Ca4Ge6Mn5 in Cmc2_1
functional: GGA-PBE
formation energy from the elements: -0.23 eV/atom